First-principles data

According to r2SCAN, ScAgSiSn (Pmmm) has a computed band gap of 0.0 eV.
At the PET-OMat-S (machine-learned potential) level, ScCo4Zn (F-43m) (+4.5% uniaxial strain along [111]) shows an energy relative to the unstrained cell of 11.51 meV/atom and a uniaxial stress, positive in tension of 6.275 GPa.
At the PBEsol level, CsAgAlF6 (C2) (at the lattice parameters of RbAgAlF6) shows a density of states within about 0.2 eV of the Fermi level of 0.670 states/eV per atom.
At the LDA level, TiRuNiAl (P4mm) shows a formation energy of -0.7 eV/atom.